RbLaSe2 (space group R-3m) by PET-OMAD-S (machine-learned potential) -> bulk elastic modulus 34 GPa
RbMnPO4 (space group P21) by PBE+U -> cell volume per atom 17 Å³/atom
ZrNbFe2P2 (space group Pmn21) by MACE-MPA-0 (machine-learned potential) -> cell volume per atom 13 Å³/atom
LuAlTa2O8 (space group P2) by PBE0 -> calculated bandgap 6.0 eV
Ga2BNP2 (space group Cm) by DFT (PBEsol) (remark: doubtful: the gap is so narrow that the bands may be inverted) -> hole conductivity effective mass (directional harmonic mean) 0.281 m₀
Ru6CoCu (space group Pm-3) by DFT (r2SCAN) (remark: doubtful) -> magnetization M 0.4 μB per atom
Cr2Os (space group Fd-3m) by PET-OMat-S (machine-learned potential) -> longitudinal wave velocity of the polycrystalline aggregate 5.785 km s⁻¹, polycrystalline shear wave velocity 3.031 km s⁻¹, Debye temperature from elastic wave velocities 436.7 K
GaB2N2As (space group Fmm2) by TASK -> hole conductivity effective mass (directional harmonic mean) 0.804 m₀